DFT results

Task: estimate the rev-vdW-DF2 result for a supported Ti cluster of 4 atoms on α-SiO2(101) (cristobalite) with 4.9 single SiOH/nm² (lowest-energy structure found, unreacted with the surface) (remark: the same calculation in r2SCAN+rVV10 missed its lab check; may include a change of the surface itself; rests on an intact structure that is metastable against reacting with the surface).
Answer: binding energy per atom against isolated adatoms (positive if bound) 1.90 eV, energy to detach one atom as an isolated adatom 2.76 eV, energy per atom relative to the bulk metal 2.25 eV, binding energy per atom against free atoms (positive if bound) 3.13 eV and energy to split into adsorbed clusters of 2 and 2 atoms 1.18 eV

Q: What does r²SCAN+rVV10 give for Ag_5 on TiN(111) with the next N plane completely substituted by NH groups (lowest-energy structure found, unreacted with the surface) (remark: this method missed its lab check; a larger cell may hold a lower, longer shape; an idealized termination)?
A: The binding energy per atom against isolated adatoms (positive if bound) is 1.06 eV, the energy to detach one atom as an isolated adatom is 1.41 eV, the energy per atom relative to the bulk metal is 1.43 eV, the binding energy per atom against free atoms (positive if bound) is 1.74 eV and the energy to split into adsorbed clusters of 3 and 2 atoms is 1.29 eV.